DFT (PBEsol) run on rock-salt TiN (Fm-3m), (001) surface, 6.3 Å film finished: nearest-neighbor distance averaged over all atoms = 2.041 Å, slab thickness between the outermost nuclei = 4.346 Å, minimum nearest-neighbour distance = 1.973 Å
DFT (PBEsol) run on In4GaAs5 (R3m), (11-20) surface, 4.2 Å film finished: calculated minimum vertical band gap = 1.635 eV; vs experiment: Ga0.2In0.8As (alloy, F-43m): band gap 0.51 eV (film, 300 K, direct; epitaxial single crystal on (100) GaAs, n = 1e17-1e18 cm-3, electroreflectance)
HSE06@PBE run on cotunnite (PbCl2) (Pnma), (010) surface, 6.7 Å film finished: E_vac − E_VBM = 8.0 eV
rev-vdW-DF2 run on HfSe₄Zr (P2/c), freestanding sheet, 1L finished: E_vac − E_VBM = 5.7 eV
DFT (PBEsol) run on IrCu (R-3m), neutral Ir vacancy, 32-atom cell, Cu-rich finished: ΔEf = 2.0 eV
DFT (PBEsol) run on PtZn (P2₁3) finished: enthalpy of formation = -0.4 eV atom⁻¹
DFT (PBE) run on AsNb₂P(010) surface (Imm2), 5.1 Å thick film finished: average DOS within approximately ±0.2 eV of the Fermi level = 0.872 states/eV per atom
PET-OMat-S (machine-learned potential) run on BiRuY (F4̄3m), neutral antisite Bi on the Ru sublattice, 24-atom supercell, referenced to the pure elements finished: ΔEf = -0.3 eV
PW91 run on FeSi-type CoSi(001) surface, 4.4 Å thick film finished: WF = 4.6 eV; vs experiment: CoSi (P213): work function 4.87 eV (polycrystal)
SevenNet-l3i5 (machine-learned potential) run on CoFeSi₄ (R3̄m), neutral Fe monovacancy, 24-atom supercell, referenced to the pure elements finished: ΔEf = 1.4 eV
DFT (PBEsol) run on Cu₂O₈SSe (Amm2) finished: enthalpy of formation = -0.9 eV atom⁻¹
WC run on PtS₂, freestanding sheet finished: conduction band minimum below the vacuum level = 4.6 eV
rev-vdW-DF2 run on GaIn₃SSe₃ (Cm), freestanding sheet, 1L finished: calculated minimum vertical band gap = 1.514 eV
DFT (PBEsol) run on Li₄NbO₁₂Ta₃ (R3) finished: energy of mixing ΔE_mix (reference states: LiNbO₃ and LiTaO₃, both in space group R3c) = 1.197 meV/atom
DFT (PBEsol) run on In2Al3P3As2 (R3m) finished: lattice parameter along the a axis = 4.045 Å, unit cell dimension c = 49.43 Å, mass per unit volume = 3.936 g/cc, nearest-neighbor distance averaged over all atoms = 2.412 Å, minimum nearest-neighbour distance = 2.355 Å
DFT (PBE) run on B₃Ir₂(100) surface (C2/m), 15.7 Å thick film finished: surface energy per unit area = 1.3 J/m2